Relaxed structures from a DFT study of SiMe3Cl adsorbed on β-Si3N4(0001) with 6.0 Cl and 6.0 NH per nm²

They can include metastable forms and reference structures, such as a clean host or a free molecule. Learned potentials proposed many of the starting structures, and made any amorphous part.

A slab (C3Cl10H36N60Si46), relaxed in r2SCAN+rVV10 with the first 60 atoms held:
155
Lattice="13.1581 0 0 -6.5791 11.3953 0 0 0 30" pbc="T T F"
H 10.907 0.976 5
H 6.859 1.361 5
H 1.971 1.461 5
H 4.328 4.775 5
H 0.28 5.159 5
H 8.55 5.26 5
H -2.251 8.573 5
H 6.859 8.957 5
H 1.971 9.058 5
H 4.546 1.866 5.36
H -0.657 2.727 5.36
H 9.268 3.005 5.359
H -2.033 5.664 5.36
H 5.922 6.525 5.36
H 2.689 6.803 5.359
H 4.546 9.463 5.36
H -0.657 10.323 5.36
H -3.89 10.602 5.359
N 8.772 0 6.197
Si 10.487 0.212 6.197
Si 7.731 1.379 6.197
Si 1.52 2.207 6.197
N -0.203 2.392 6.197
N 4.609 2.426 6.197
N 8.752 2.779 6.197
N 2.193 3.798 6.197
Si 3.908 4.011 6.197
Si 1.152 5.177 6.197
Si 8.099 6.006 6.197
N -1.97 6.225 6.197
N 6.376 6.191 6.197
N 2.173 6.577 6.197
N -4.386 7.597 6.197
Si -2.672 7.809 6.197
Si 7.731 8.975 6.197
Si 1.52 9.804 6.197
N -0.203 9.989 6.197
N 4.609 10.023 6.197
N -4.406 10.375 6.197
N 4.386 0 7.649
N 10.985 1.02 7.649
N 1.97 1.372 7.649
N 6.782 1.406 7.649
Si 5.059 1.591 7.649
Si -1.152 2.42 7.649
Si 9.251 3.586 7.649
N -2.193 3.799 7.649
N 4.406 4.818 7.649
N 0.203 5.205 7.649
N 8.549 5.171 7.649
Si -1.52 5.389 7.649
Si 5.427 6.218 7.649
Si 2.672 7.384 7.649
N 4.386 7.597 7.649
N -2.173 8.617 7.649
N 1.97 8.969 7.649
N 6.782 9.003 7.649
Si 5.059 9.188 7.649
Si -1.152 10.017 7.649
Si -3.908 11.183 7.649
N 8.772 0 9.104
Si 10.488 0.205 9.098
Si 7.736 1.384 9.098
Si 1.512 2.209 9.098
N -0.215 2.389 9.098
N 4.617 2.418 9.098
N 8.754 2.79 9.098
N 2.193 3.798 9.105
Si 3.909 4.004 9.098
Si 1.156 5.183 9.098
Si 8.092 6.007 9.099
N -1.962 6.217 9.098
N 6.365 6.186 9.098
N 2.177 6.587 9.097
N -4.386 7.597 9.105
Si -2.67 7.802 9.098
Si 7.736 8.981 9.098
Si 1.512 9.806 9.098
N -0.215 9.985 9.098
N 4.617 10.016 9.097
N -4.404 10.387 9.098
N 10.968 1.024 10.55
N 0.207 5.19 10.55
N 1.983 8.98 10.549
N 4.385 0 10.648
N 1.98 1.384 10.552
N 6.785 1.39 10.551
Si 5.069 1.587 10.558
Si -1.162 2.413 10.558
Si 9.248 3.597 10.559
N -2.194 3.799 10.647
N 4.389 4.823 10.551
N 8.56 5.182 10.552
Si -1.51 5.386 10.558
Si 5.42 6.211 10.557
Si 2.672 7.396 10.555
N 4.388 7.597 10.644
N -2.191 8.622 10.551
N 6.786 8.988 10.551
Si 5.07 9.184 10.556
Si -1.161 10.009 10.558
Si -3.91 11.194 10.558
N -0.145 2.394 11.925
N 4.577 2.48 11.922
N 8.722 2.725 11.924
N 6.436 6.191 11.923
N -2.004 6.277 11.923
N 2.149 6.524 11.919
N -0.142 9.986 11.922
N 4.576 10.074 11.92
N -4.437 10.323 11.924
Si 10.464 0.218 11.991
Si 7.736 1.356 11.993
Si 1.533 2.226 11.991
Si 3.885 4.018 11.992
Si 1.157 5.16 11.992
Si 8.115 6.02 11.996
Si -2.695 7.816 11.993
Si 7.735 8.954 11.993
Si 1.537 9.818 11.991
N 2.192 3.8 12.061
N 8.77 7.598 12.062
N 2.191 11.394 12.057
H 4.584 1.954 12.787
H -0.601 2.672 12.786
H 9.183 2.984 12.787
H -2.011 5.746 12.786
H 5.978 6.455 12.787
H 2.602 6.791 12.784
H 4.577 9.547 12.784
H -0.598 10.25 12.786
H -3.967 10.576 12.784
Cl 10.959 1.098 13.789
Cl 6.722 1.348 13.797
Cl 2.043 1.351 13.8
Cl 4.384 4.893 13.801
Cl 8.628 5.148 13.797
Cl 0.146 5.164 13.788
Cl -2.193 8.697 13.797
Cl 2.047 8.944 13.796
Cl 6.723 8.955 13.799
H -0.134 0.877 15.954
H 1.396 3.532 16.006
Cl -2.005 3.711 16.208
C -0.447 1.035 16.988
C 1.081 3.701 17.037
H 11.741 0.553 17.124
H 1.002 4.778 17.194
Si -0.526 2.844 17.405
H 0.275 0.533 17.637
H 1.866 3.319 17.695
C -1.057 3.115 19.167
H 11.134 2.648 19.36
H -1.146 4.179 19.391
H -0.328 2.683 19.858

A slab (C3Cl10H36N60Si46), relaxed in r2SCAN+rVV10 with the first 60 atoms held:
155
Lattice="13.1581 0 0 -6.5791 11.3953 0 0 0 30" pbc="T T F"
H 10.907 0.976 5
H 6.859 1.361 5
H 1.971 1.461 5
H 4.328 4.775 5
H 0.28 5.159 5
H 8.55 5.26 5
H -2.251 8.573 5
H 6.859 8.957 5
H 1.971 9.058 5
H 4.546 1.866 5.36
H -0.657 2.727 5.36
H 9.268 3.005 5.359
H -2.033 5.664 5.36
H 5.922 6.525 5.36
H 2.689 6.803 5.359
H 4.546 9.463 5.36
H -0.657 10.323 5.36
H -3.89 10.602 5.359
N 8.772 0 6.197
Si 10.487 0.212 6.197
Si 7.731 1.379 6.197
Si 1.52 2.207 6.197
N -0.203 2.392 6.197
N 4.609 2.426 6.197
N 8.752 2.779 6.197
N 2.193 3.798 6.197
Si 3.908 4.011 6.197
Si 1.152 5.177 6.197
Si 8.099 6.006 6.197
N -1.97 6.225 6.197
N 6.376 6.191 6.197
N 2.173 6.577 6.197
N -4.386 7.597 6.197
Si -2.672 7.809 6.197
Si 7.731 8.975 6.197
Si 1.52 9.804 6.197
N -0.203 9.989 6.197
N 4.609 10.023 6.197
N -4.406 10.375 6.197
N 4.386 0 7.649
N 10.985 1.02 7.649
N 1.97 1.372 7.649
N 6.782 1.406 7.649
Si 5.059 1.591 7.649
Si -1.152 2.42 7.649
Si 9.251 3.586 7.649
N -2.193 3.799 7.649
N 4.406 4.818 7.649
N 0.203 5.205 7.649
N 8.549 5.171 7.649
Si -1.52 5.389 7.649
Si 5.427 6.218 7.649
Si 2.672 7.384 7.649
N 4.386 7.597 7.649
N -2.173 8.617 7.649
N 1.97 8.969 7.649
N 6.782 9.003 7.649
Si 5.059 9.188 7.649
Si -1.152 10.017 7.649
Si -3.908 11.183 7.649
N 8.772 0 9.105
Si 10.488 0.206 9.097
Si 7.736 1.384 9.098
Si 1.512 2.209 9.098
N -0.215 2.389 9.098
N 4.618 2.418 9.098
N 8.755 2.79 9.098
N 2.193 3.799 9.104
Si 3.909 4.004 9.098
Si 1.156 5.182 9.099
Si 8.092 6.007 9.099
N -1.961 6.217 9.098
N 6.365 6.187 9.097
N 2.175 6.588 9.097
N -4.386 7.597 9.105
Si -2.669 7.802 9.099
Si 7.736 8.98 9.098
Si 1.512 9.806 9.098
N -0.215 9.986 9.098
N 4.617 10.016 9.097
N -4.404 10.387 9.098
N 10.97 1.025 10.549
N 4.389 4.824 10.55
N 6.785 8.987 10.55
N 4.386 0 10.649
N 1.982 1.384 10.55
N 6.787 1.39 10.552
Si 5.07 1.588 10.558
Si -1.16 2.413 10.559
Si 9.249 3.598 10.559
N -2.192 3.799 10.648
N 0.207 5.189 10.552
N 8.561 5.182 10.551
Si -1.509 5.386 10.559
Si 5.418 6.212 10.556
Si 2.669 7.395 10.556
N 4.385 7.597 10.644
N -2.19 8.621 10.552
N 1.982 8.98 10.55
Si 5.069 9.183 10.555
Si -1.161 10.009 10.558
Si -3.91 11.194 10.557
N -0.141 2.392 11.925
N 4.581 2.481 11.922
N 8.724 2.725 11.925
N 6.435 6.195 11.92
N -2.002 6.277 11.925
N 2.144 6.525 11.922
N -0.142 9.987 11.923
N 4.577 10.074 11.92
N -4.438 10.323 11.922
Si 10.464 0.217 11.988
Si 7.737 1.357 11.994
Si 1.538 2.224 11.991
Si 3.886 4.019 11.992
Si 1.156 5.157 11.995
Si 8.114 6.021 11.994
Si -2.694 7.816 11.994
Si 7.735 8.953 11.991
Si 1.536 9.819 11.992
N 8.771 -0.001 12.059
N 2.194 3.799 12.059
N -4.387 7.598 12.059
H 4.581 1.953 12.786
H -0.594 2.681 12.784
H 9.178 2.992 12.79
H -2.007 5.747 12.789
H 5.977 6.454 12.785
H 2.602 6.789 12.785
H 4.574 9.545 12.783
H -0.6 10.251 12.787
H -3.974 10.581 12.784
Cl 10.965 1.1 13.787
Cl 2.059 1.349 13.793
Cl 6.727 1.35 13.8
Cl 4.388 4.897 13.797
Cl 0.147 5.144 13.796
Cl 8.616 5.149 13.794
Cl -2.194 8.697 13.798
Cl 2.048 8.948 13.798
Cl 6.723 8.953 13.798
H -0.177 1.224 15.926
Cl 10.843 3.865 16.176
H 10.016 0.647 16.621
H 0.681 2.541 16.728
C -0.046 1.74 16.878
Si 11.502 2.408 17.521
H 0.378 1.027 17.591
C 10.186 1.098 17.6
H 9.239 1.516 17.947
H 10.48 0.305 18.292
H -0.693 4.054 19.092
C -1.435 3.256 19.16
H 10.786 3.696 19.505
H -1.096 2.544 19.917

A slab (C3Cl10H36N60Si46), relaxed in r2SCAN+rVV10 with the first 60 atoms held:
155
Lattice="13.1581 0 0 -6.5791 11.3953 0 0 0 30" pbc="T T F"
H 10.907 0.976 5
H 6.859 1.361 5
H 1.971 1.461 5
H 4.328 4.775 5
H 0.28 5.159 5
H 8.55 5.26 5
H -2.251 8.573 5
H 6.859 8.957 5
H 1.971 9.058 5
H 4.546 1.866 5.36
H -0.657 2.727 5.36
H 9.268 3.005 5.359
H -2.033 5.664 5.36
H 5.922 6.525 5.36
H 2.689 6.803 5.359
H 4.546 9.463 5.36
H -0.657 10.323 5.36
H -3.89 10.602 5.359
N 8.772 0 6.197
Si 10.487 0.212 6.197
Si 7.731 1.379 6.197
Si 1.52 2.207 6.197
N -0.203 2.392 6.197
N 4.609 2.426 6.197
N 8.752 2.779 6.197
N 2.193 3.798 6.197
Si 3.908 4.011 6.197
Si 1.152 5.177 6.197
Si 8.099 6.006 6.197
N -1.97 6.225 6.197
N 6.376 6.191 6.197
N 2.173 6.577 6.197
N -4.386 7.597 6.197
Si -2.672 7.809 6.197
Si 7.731 8.975 6.197
Si 1.52 9.804 6.197
N -0.203 9.989 6.197
N 4.609 10.023 6.197
N -4.406 10.375 6.197
N 4.386 0 7.649
N 10.985 1.02 7.649
N 1.97 1.372 7.649
N 6.782 1.406 7.649
Si 5.059 1.591 7.649
Si -1.152 2.42 7.649
Si 9.251 3.586 7.649
N -2.193 3.799 7.649
N 4.406 4.818 7.649
N 0.203 5.205 7.649
N 8.549 5.171 7.649
Si -1.52 5.389 7.649
Si 5.427 6.218 7.649
Si 2.672 7.384 7.649
N 4.386 7.597 7.649
N -2.173 8.617 7.649
N 1.97 8.969 7.649
N 6.782 9.003 7.649
Si 5.059 9.188 7.649
Si -1.152 10.017 7.649
Si -3.908 11.183 7.649
N 8.772 0 9.105
Si 10.488 0.205 9.098
Si 7.735 1.384 9.099
Si 1.512 2.209 9.097
N -0.214 2.389 9.097
N 4.618 2.418 9.098
N 8.755 2.789 9.097
N 2.193 3.799 9.104
Si 3.91 4.003 9.099
Si 1.157 5.183 9.098
Si 8.092 6.008 9.098
N -1.962 6.217 9.097
N 6.364 6.187 9.098
N 2.176 6.588 9.098
N -4.386 7.597 9.105
Si -2.669 7.803 9.099
Si 7.736 8.981 9.098
Si 1.512 9.806 9.098
N -0.215 9.985 9.098
N 4.618 10.015 9.098
N -4.404 10.387 9.098
N 1.982 1.383 10.547
N 4.386 0 10.648
N 10.969 1.025 10.55
N 6.787 1.39 10.552
Si 5.07 1.587 10.559
Si -1.161 2.414 10.555
Si 9.248 3.597 10.556
N -2.194 3.799 10.645
N 4.389 4.823 10.552
N 0.207 5.188 10.55
N 8.561 5.182 10.551
Si -1.51 5.386 10.556
Si 5.419 6.211 10.558
Si 2.669 7.396 10.558
N 4.386 7.597 10.648
N -2.189 8.621 10.552
N 1.983 8.981 10.552
N 6.787 8.987 10.551
Si 5.07 9.184 10.557
Si -1.16 10.009 10.559
Si -3.909 11.193 10.558
N -0.143 2.395 11.919
N 4.577 2.478 11.924
N 8.724 2.725 11.921
N 6.437 6.188 11.923
N -2.001 6.276 11.922
N 2.141 6.525 11.923
N -0.142 9.989 11.924
N 4.58 10.077 11.922
N -4.435 10.322 11.924
Si 10.465 0.22 11.992
Si 7.735 1.357 11.996
Si 1.535 2.225 11.986
Si 3.886 4.016 11.993
Si 1.156 5.156 11.991
Si 8.116 6.02 11.992
Si -2.692 7.816 11.995
Si 7.737 8.952 11.992
Si 1.537 9.82 11.994
N 8.773 0.001 12.061
N 2.193 3.8 12.058
N -4.386 7.596 12.059
H 4.579 1.951 12.789
H -0.599 2.661 12.783
H 9.178 2.992 12.786
H -2.002 5.747 12.785
H 5.979 6.453 12.787
H 2.597 6.79 12.787
H 4.574 9.547 12.785
H -0.599 10.255 12.788
H -3.96 10.57 12.783
Cl 10.972 1.096 13.798
Cl 2.052 1.346 13.78
Cl 6.726 1.353 13.795
Cl 4.384 4.893 13.801
Cl 0.146 5.147 13.798
Cl 8.626 5.147 13.798
Cl -2.196 8.694 13.794
Cl 2.05 8.947 13.798
Cl 6.723 8.944 13.797
H -5.612 11.19 15.966
Cl 4.374 0.045 16.187
H 2.223 2.614 16.448
H -5.011 9.8 16.875
C -5.252 10.864 16.943
Si 2.803 0.449 17.504
C 2.497 2.282 17.45
H -6.072 10.979 17.658
H 3.389 2.833 17.755
H 1.685 2.553 18.13
H -2.996 10.231 19.206
C -3.213 11.301 19.19
H 4.269 0.438 19.494
H 2.59 0.104 19.934

A slab (C3Cl10H36N60Si46), relaxed in r2SCAN+rVV10 with the first 60 atoms held:
155
Lattice="13.1581 0 0 -6.5791 11.3953 0 0 0 30" pbc="T T F"
H 10.907 0.976 5
H 6.859 1.361 5
H 1.971 1.461 5
H 4.328 4.775 5
H 0.28 5.159 5
H 8.55 5.26 5
H -2.251 8.573 5
H 6.859 8.957 5
H 1.971 9.058 5
H 4.546 1.866 5.36
H -0.657 2.727 5.36
H 9.268 3.005 5.359
H -2.033 5.664 5.36
H 5.922 6.525 5.36
H 2.689 6.803 5.359
H 4.546 9.463 5.36
H -0.657 10.323 5.36
H -3.89 10.602 5.359
N 8.772 0 6.197
Si 10.487 0.212 6.197
Si 7.731 1.379 6.197
Si 1.52 2.207 6.197
N -0.203 2.392 6.197
N 4.609 2.426 6.197
N 8.752 2.779 6.197
N 2.193 3.798 6.197
Si 3.908 4.011 6.197
Si 1.152 5.177 6.197
Si 8.099 6.006 6.197
N -1.97 6.225 6.197
N 6.376 6.191 6.197
N 2.173 6.577 6.197
N -4.386 7.597 6.197
Si -2.672 7.809 6.197
Si 7.731 8.975 6.197
Si 1.52 9.804 6.197
N -0.203 9.989 6.197
N 4.609 10.023 6.197
N -4.406 10.375 6.197
N 4.386 0 7.649
N 10.985 1.02 7.649
N 1.97 1.372 7.649
N 6.782 1.406 7.649
Si 5.059 1.591 7.649
Si -1.152 2.42 7.649
Si 9.251 3.586 7.649
N -2.193 3.799 7.649
N 4.406 4.818 7.649
N 0.203 5.205 7.649
N 8.549 5.171 7.649
Si -1.52 5.389 7.649
Si 5.427 6.218 7.649
Si 2.672 7.384 7.649
N 4.386 7.597 7.649
N -2.173 8.617 7.649
N 1.97 8.969 7.649
N 6.782 9.003 7.649
Si 5.059 9.188 7.649
Si -1.152 10.017 7.649
Si -3.908 11.183 7.649
N 8.772 0 9.105
Si 10.488 0.205 9.099
Si 7.735 1.384 9.099
Si 1.513 2.21 9.097
N -0.214 2.389 9.097
N 4.618 2.419 9.098
N 8.754 2.79 9.098
N 2.193 3.799 9.104
Si 3.91 4.004 9.099
Si 1.157 5.183 9.098
Si 8.092 6.008 9.099
N -1.962 6.217 9.097
N 6.365 6.188 9.098
N 2.176 6.588 9.098
N -4.386 7.597 9.105
Si -2.669 7.802 9.098
Si 7.736 8.981 9.098
Si 1.513 9.806 9.098
N -0.214 9.986 9.098
N 4.618 10.016 9.098
N -4.403 10.387 9.098
N 1.983 1.384 10.549
N 0.206 5.188 10.55
N -2.189 8.622 10.55
N 4.387 0 10.648
N 10.969 1.024 10.551
N 6.786 1.39 10.552
Si 5.07 1.588 10.558
Si -1.161 2.413 10.556
Si 9.247 3.597 10.558
N 10.964 3.797 10.645
N 4.389 4.825 10.551
N 8.562 5.183 10.552
Si -1.51 5.384 10.555
Si 5.419 6.212 10.558
Si 2.669 7.396 10.558
N 4.386 7.598 10.647
N 1.983 8.981 10.551
N 6.786 8.987 10.551
Si 5.069 9.185 10.558
Si -1.159 10.01 10.557
Si -3.909 11.195 10.557
N -0.142 2.394 11.92
N 4.578 2.481 11.922
N 8.72 2.726 11.924
N 6.438 6.193 11.923
N -2.003 6.274 11.919
N 2.14 6.525 11.922
N -0.141 9.99 11.922
N 4.579 10.076 11.923
N -4.435 10.324 11.923
Si 10.466 0.22 11.995
Si 7.734 1.356 11.995
Si 1.536 2.226 11.988
Si 3.886 4.02 11.993
Si 1.154 5.156 11.992
Si 8.117 6.021 11.994
Si -2.691 7.814 11.989
Si 7.737 8.954 11.992
Si 1.538 9.82 11.993
N 8.773 0.001 12.061
N 2.193 3.801 12.057
N -4.385 7.598 12.061
H 4.585 1.956 12.788
H -0.599 2.656 12.785
H 9.177 2.991 12.788
H -2.001 5.748 12.784
H 5.979 6.449 12.788
H 2.595 6.791 12.787
H 4.57 9.546 12.785
H -0.595 10.264 12.784
H -3.975 10.587 12.785
Cl 10.972 1.096 13.798
Cl 6.719 1.344 13.796
Cl 2.043 1.358 13.793
Cl 4.386 4.897 13.797
Cl 0.143 5.149 13.796
Cl 8.626 5.153 13.8
Cl -2.177 8.683 13.792
Cl 2.048 8.947 13.797
Cl 6.729 8.953 13.8
H -2.627 11.129 15.279
H -4.229 8.427 16.04
H -5.804 11.114 15.958
C -2.467 11.266 16.35
H 4.18 0.943 16.547
H -1.507 10.814 16.607
C -5.487 11.305 16.987
H 1.145 0.99 17.13
C -3.943 8.655 17.07
H -2.982 8.177 17.269
Si -3.85 10.493 17.332
H -4.685 8.209 17.734
H -6.257 10.914 17.655
Cl -3.405 10.82 19.337
